Calculated properties

V_O complex with 2 N replacing 2 neighboring O, near the a-HfO$_{2}$/a-In$_{2}$O$_{3}$ interface, 0.6 Å deep in a-In$_{2}$O$_{3}$, measured from interface 1; HSE06 (remark: one site in one model; the glass itself may hold the carrier; the defect moves or rebonds away from this site; includes a wider rearrangement of the stack; an unsure charge correction; this method missed its lab check); thermodynamic transition level ε(+6/+3) relative to the valence band maximum of amorphous In$_{2}$O$_{3}$ 1.82 eV